Calculated properties

Bi_As at the As core of the 90° Shockley partial dislocation in GaAs in F4̄3m, No. 216 (Burgers vector 1/6⟨112⟩, line along ⟨110⟩, glide plane (111), core structure: glide set, with the double-period reconstruction, one defect per 16.0 Å of line) was studied in HSE06 on r2SCAN geometries (remark: the same calculation in r2SCAN missed its lab check in Si), where its defect–dislocation binding energy for q = 0, positive for attraction equals 0.52 eV.
Within PBEsol on r2SCAN geometries, dissolved Ta in TiSi2 in Cmcm (rich limits set by the pure elements or spontaneous vacancies, ignoring other compounds) (remark: the same calculation in r2SCAN missed its lab check; this route is in doubt) is found to have an equilibrium activation energy for diffusion by the Ti vacancy mechanism, relative to its most stable site (Ti-rich limit) of 8.82 eV and an equilibrium activation energy Q for diffusion via Ti vacancies in the Si-rich limit, measured from its lowest-energy site of 6.46 eV.
one He atom on free-standing monolayer 1H-MoS2 with a hole of one ring (three Mo and three S columns) was studied in r2SCAN+rVV10 (remark: r2SCAN+rVV10 missed its lab check on the few such cases measured; the empty sheet may be in a higher spin state), where its permeation transition-state energy relative to the gas phase equals 0.027 eV, its physisorption energy (negative if bound) equals -0.011 eV and its permeation barrier from the physisorbed state equals 0.038 eV.
A surface O atom (bonded to H and Hf, and to Al of the adsorbate; 0.4 Å above the adsorbate-free surface's top heavy atom) beside intact adsorbed AlHMe2 on hydroxylated monoclinic HfO2(-111), with 2.3 terminal OH and 2.3 bridging OH per nm² (coverage 0.76 per nm²) was studied in PBEsol ΔSCF on r2SCAN+rVV10 geometries (remark: its lab check passed, but had no case like this; a bond of the surface opens), where its O 1s core ionization energy (relative to the vacuum level of the surface with no adsorbate, calibrated using one experimental peak) equals 537.14 eV and its O 1s chemical shift referenced to the substrate's own O 1s line equals 1.79 eV.
Auᵢ migration in c-BAs (path: the lowest for long-range travel, charge +1) was studied in GGA-PBEsol (remark: not checked against measurements), where its lowest principal value of the migration dipole tensor, P_saddle − ⟨P_ground⟩ with the ground state averaged over its orientations (positive when it dilates the lattice) equals -8.3 eV, its second-largest eigenvalue of the migration dipole tensor P_sad − ⟨Pgs⟩, ground state averaged over its orientations, positive sign for dilation equals 8.0 eV and its largest principal value of the saddle-point elastic dipole tensor relative to the orientationally averaged ground-state dipole tensor (positive for lattice expansion) equals 11.7 eV.
Within optB86b-vdW, a bilayer of H-MoSeTe (Se-Mo-Te from the bottom) in AbA AcA stacking (stacking notation starts at the bottom, capitals mark anions) (remark: not checked against measurements; sensitive to the choice of valence shells) is found to have a ΔE relative to AbA BaB stacking of 86.35 meV per unit cell and a distance from the top atomic plane of the lower layer to the bottom atomic plane of the upper layer of 3.912 Å.
γ-InSe (R3m) with Cd on 6.25% of the In sites (1.1×10²¹ cm⁻³) (bulk layered crystal, periodic array of neutral dopants, site beside 3 Se and 1 In (in its layer's lower half, along z), at the undoped r2SCAN+rVV10 lattice, site symmetry 3m, no spin-orbit coupling) was studied in HSE06 on r2SCAN+rVV10 geometries (remark: this method missed its lab check; another form is close in energy, and other methods may prefer it), where its Burstein–Moss shift ΔEBM (undoped host, rigid bands, same hole concentration) equals 0.926 eV, its conductivity effective mass of the undoped host with the same number of holes in the rigid-band model equals 0.640 m₀ and its unscreened ħω_p (undoped host, rigid bands, same hole concentration) equals 1.51 eV.
Within HSE06 hybrid DFT, the O vacancy adjacent to substitutional W on the Hf site (V_O–W_Hf) in ordered Hf₀.₅Zr₀.₅O₂ in Pc, No. 7 (polar orthorhombic phase, Hf and Zr in alternate (001) planes, charge +3, spin 1/2, on the O site with 2 Hf and 2 Zr at a mean 2.19 Å, about C1 symmetry, nucleus: Zr with 7 O at 2.03 to 2.32 Å, 3.4 Å from the atom with the most spin) (remark: not checked against measurements; the sign means little, as η is near 1) is found to have a ⁹¹Zr nuclear quadrupole coupling constant (NQCC) of 28.1 MHz and a η of 0.99.
Au in an interstitial position (Auᵢ) in ordered Ga₀.₁₂₅Al₀.₈₇₅N in Cm, No. 8 (ordered alloy, elemental reference states for all atomic chemical potentials) was studied in rev-vdW-DF2 with HSE06 band edges (remark: a lower state may be missing; not checked against measurements), where its formation energy (EF = Eg/2) equals 8.26 eV and its stable charge state q at midgap EF equals 1 e.
Randomly distributed Al vacancies in LaAl₂ in Fd3̄m, No. 227 (c = 5.9/100 per lattice site, or 9% relative to Al sites only) was studied in LDA on PBEsol geometries, where its N(EF) equals 0.58 states/(eV atom).
Sb at the bcc Mo Σ5 (310)[001] symmetric tilt GB (one segregated atom for every 0.78 nm² of boundary) was studied in r2SCAN meta-GGA (remark: only its sign was checked against measurements), where its Rice-Wang strengthening energy per solute atom (positive = strengthening, negative = embrittling), solute left at its as-cleaved site equals -2.57 eV and its ΔW_sep (solute at its as-cleaved surface site) equals -0.52 J m-2.
The ligand transfer F* + AlCl(CH3)2 → Cl* + AlF(CH3)2, which hands Cl to a top In atom (originally bonded to 6 F; already with 1 Cl in place of as many F) on InF3(01-12) (1.17 nm² cell) was studied in RPBE//r2SCAN+rVV10 (remark: r2SCAN+rVV10 missed its lab check on barriers; a barrierless path may exist; a higher saddle may lie on the way; a lower path may exist; a more strongly bound state lies off this path; other bonds change too; the barrier may be largely the molecule's release from another site), where its overall barrier including desorption (largest rise from any state to a later one) equals 1.89 eV.
SiO₂ in P4₁2₁2, No. 92 (α-cristobalite structure, tension along [110] under uniaxial stress) was studied in HSE06 on r2SCAN geometries (remark: the same calculation in r2SCAN missed its lab check; the structure may change to another form before the highest stress; in r2SCAN an instability sets in before the peak), where its tensile σ_ideal (estimated at r2SCAN ε_peak) equals 69.8 GPa.
Within ωB97M-V//ωB97X-D3(BJ), gaseous VCl3(NHtBu)⁻ (triplet, anion of: (tert-butylamido)trichlorovanadium) (remark: the singlet is spin-contaminated, so the true gap is probably about twice this) is found to have a singlet–triplet electronic energy gap (ES − ET) of 0.52 eV.
Mg on Ti's site next to a vacancy of O in tetragonal SrTiO3 in I4/mcm (charge +1, spin 1/2, on the O site with 4 Sr and 2 Ti at a mean 2.49 Å, about C1 symmetry, nucleus: O with 2 Ti at 1.93 to 2.02 Å and 3 Sr at 2.65 to 2.85 Å, 2.85 Å from the atom with the most spin) was studied in HSE06 hybrid DFT (remark: this charge is never the stable one; some of the distortion may be the host's own), where its isotropic ¹⁷O hyperfine constant A_iso equals -5.44 MHz, its ¹⁷O anisotropic HFCC A_aniso (A∥ = A_iso + 2A_aniso) equals -5.61 MHz, its ¹⁷O quadrupole coupling constant equals -1.45 MHz, its η equals 0.59, its spin-up minus spin-down electron count in the atom's Voronoi cell equals 0.032 electrons and its local s-channel spin population (PAW-sphere projection) equals 0.001 electrons.
Within HSE06 hybrid DFT, substitutional Cd on the Li site (Cd_Li) in ferroelectric NbLiO₃ in R3c, No. 161 (remark: a further charge may be stable; this method missed its lab check) is found to have an upper limit of the stable charge-state range of 1 e and a lowest stable defect charge state of 0.00 e.
The etch step (*N)2(*NH)SiCl + H2O(g) → (*N)(*NH)SiCl(OH) + *NH (H2O breaking the Si-N back bond (to *N)) on (0001) face of beta-Si₃N₄ bearing 6.0 chlorine atoms and 6.0 NH groups per square nanometer (1.50 nm² surface cell) was studied in HSE06-D3(BJ)//r2SCAN+rVV10 (remark: not checked against measurements), where its energy change on adsorption of the intact reactant (negative if bound) equals -0.16 eV, its ΔE (separated reactants → product) equals 0.61 eV and its reaction energy from separated reactants to product at the most favorable site found equals 0.50 eV.
Substitutional Ta on the Al site (Ta_Al) in ordered In₀.₂₅Al₀.₇₅P in P4̄3m, No. 215 (atomically ordered alloy) was studied in DD-RSH-CAM, where its zero-phonon line energy E_ZPL for capture of a hole by the defect with charge 0 equals 1.38 eV, its Franck–Condon shift for hole capture at charge 0 equals 0.14 eV, its luminescence band maximum for radiative capture of a hole by the defect with charge 0 equals 1.24 eV and its spectral width of the emission at T = 300 K (h⁺ capture, initial q = 0) equals 0.20 eV.
Within transition-state theory with Eckart tunneling on PBE0-D3(BJ)//ωB97X-D3(BJ), the gas-phase ligand exchange PtCl2(CO)2 + Ga(CH3)3 → Pt(CH3)Cl(CO)2 + Ga(CH3)2Cl (remark: not checked against measurements) is found to have a log₁₀[k∞(100 °C)/(cm³ molec⁻¹ s⁻¹)] of -20.1, a log₁₀[k∞(200 °C)/(cm³ molec⁻¹ s⁻¹)] of -19.1, a log₁₀[k∞(300 °C)/(cm³ molec⁻¹ s⁻¹)] of -18.4 and a log₁₀[k∞(400 °C)/(cm³ molec⁻¹ s⁻¹)] of -17.9.
polar orthorhombic (Pca21) HfO2 with La on 6.25% of the cation sites and compensating vacancies on 1.56% of the O sites ((111) film at +3% biaxial strain, one quasi-random Hf30La2O63 cell, lowest unconstrained path found for polarization reversal in 32 formula units) was studied in DFT-LDA (remark: not checked against measurements; its saddle is one of uniform reversal), where its activation barrier for ferroelectric switching equals 33.1 meV per formula unit.
the gas-phase reaction LaCp2(OiPr) → LaCp2 + OiPr was studied in a collision-limit estimate on CCSD(T)//PBE0-D3(BJ) (remark: not checked against measurements; a large T1 diagnostic), where its maximum possible log10 k∞ at 200 °C, k∞ in s⁻¹ equals -34.7, its maximum possible log10 k∞ at 300 °C, k∞ in s⁻¹ equals -25.3 and its maximum possible log10 k∞ at 400 °C, k∞ in s⁻¹ equals -18.6.
Rh_i in amorphous Zn₂SiO₄ (EF at midgap) was studied in HSE06 on r2SCAN geometries (remark: not checked against measurements; a learned potential made the glass), where its stable charge state q equals 1 e.
Within RPBE//rev-vdW-DF2, the decomposition of adsorbed SiCl₄ to adsorbed SiCl₃ and adsorbed Cl on silicon-terminated tetragonal WSi₂(112) with 8.0 preadsorbed chlorine atoms per square nanometer (surface cell area 1.24 nm²) (remark: the layer has a lower arrangement that the search missed; the barrier may be too high, as the path starts above the reactants' lowest state; the surface itself rearranges; the layer rearranges into a higher form than its reference, and a lower one may exist; may include a further rebuilding of the surface) is found to have an apparent activation energy relative to the gas-phase reactant of 4.71 eV.
The N vacancy adjacent to substitutional Mn on the Ga site (V_N–Mn_Ga) in wurtzite GaN in P6₃mc, No. 186 (overall spin moment 4 μB when the defect charge is +3, 3 μB when it is +2) was studied in HSE06 hybrid DFT, where its configuration coordinate displacement ΔQ for the +3/+2 transition equals 3.79 amu^½ Å and its ΔR_max between charge states +3 and +2 equals 0.25 Å.
Within r2SCAN meta-GGA, an O atom (bonded to 1 Ga and 2 Zn; 3.24 Å from the defect) at interstitial H (charge +1; as a hydroxyl; nearest metals Zn at 2.4 Å, In at 2.5 Å, Zn at 2.5 Å, In at 2.6 Å and Zn at 2.7 Å) in a-InGaZnO (In:Ga:Zn = 1:1:4) (remark: such values missed their lab check; a learned potential made the glass; includes a lasting rearrangement of the glass) is found to have a NQCC C_Q for ¹⁷O of 4.74 MHz and a quadrupole asymmetry parameter η of 0.67.
Cd on In's site next to P on In's site in zinc-blende InP in F-43m (charge +1, Cs symmetry, local vibrational mode: the 4th highest of 9 found about its light atoms, mostly of atoms other than the defect's P, in a phonon gap) was studied in r2SCAN meta-GGA (remark: further local modes may be missing), where its maximum single-atom fractional contribution to the kinetic energy of the mode among the 3 phosphorus atoms 2.27 Å from the defect's phosphorus atom equals 0.34, its weight in the mode's kinetic energy distribution (KED) of a single P at 2.27 Å from the defect P, 2nd highest of 3 such atoms equals 0.33, its modal kinetic energy fraction (one P at 2.23 Å from the defect P) equals 0.18 and its proportion of the mode's vibrational kinetic energy localized on one P neighbor 2.27 Å from the P of the defect (3rd highest of 3 such neighbors) equals 0.05.
Within rev-vdW-DF2, the reaction SiH3CH3* → CH3* + SiH3* on Si-terminated Mo3Si(110) precovered with 7.4 CH3 per nm² (surface cell area 1.35 nm²) (remark: the layer has a lower arrangement that the search missed; the layer rearranges into a higher form than its reference, and a lower one may exist) is found to have a carbon-silicon distance in the activated complex (bond being broken) of 2.29 Å, a transition-state imaginary-mode wavenumber with immobile slab atoms, sign dropped of 205 cm^-1, a net adsorbate charge at the transition state from Bader analysis of -0.67 e and a zero-point vibrational energy correction to the forward reaction barrier of -0.01 eV.
Within r2SCAN+rVV10//rev-vdW-DF2, HfBr₂ bound to the Si-terminated (210) face of HfSi (unit cell with b < c < a) (remark: the same calculation in rev-vdW-DF2 missed its lab check) is found to have a formation energy relative to Hf(s), HBr(g) and H₂(g) of -4.44 eV.
Substitutional Y on the Hf site adjacent to substitutional F on the O site (Y_Hf–F_O) in hafnon (HfSiO₄) (charge -1, spin 1/2, about Cs symmetry, nucleus: O with 1 Si at 1.64 Å and 2 Hf at 2.12 to 2.18 Å, 2.88 Å from the atom with the most spin) was studied in HSE06 hybrid DFT (remark: this charge is never the stable one), where its p-projected spin magnetization within the atom's PAW sphere equals 0.033 electrons.
the reaction Ni(iPr-dad)2(g) + 25 O3(g) → Ni(s) + 12 CO2(g) + 4 HCN(g) + 13 H2(g) + 25 O2(g) + H2O(g) (iPr-dad: 1,4-diisopropyl-1,4-diazabutadiene) was studied in ωB97M-V with measured sublimation enthalpies (remark: this method missed its lab check), where its ΔH(298 K) of reaction equals -91.78 eV.
A substitutional As dopant adjacent to a substitutional Al dopant (As_Ge–Al_Ge) in diamond-cubic Ge in Fd3̄m, No. 227 (at the measured lattice, charge 0, C3v symmetry, local vibrational mode: the highest of 2, 2-fold degenerate) was studied in HSE06 hybrid DFT, where its harmonic mode frequency ω (64-site supercell, Brillouin zone sampled at one point) equals 388 cm^-1.
Within r2SCAN+rVV10//rev-vdW-DF2, the Si₂Cl₆* → SiCl₂SiCl₃* + Cl* elementary reaction on Si-terminated PtSi ((011) facet, axes b < a < c) with an Si precoverage of 15.8 per nm² (surface cell area 1.58 nm²) (remark: the same calculation in rev-vdW-DF2 missed its lab check on clean surfaces' barriers; the search may have missed a lower arrangement of the layer; DFT didn't follow the whole path; it binds differently on the clean surface) is found to have a TS energy shift, covered minus clean surface, gas-referenced of 0.14 eV.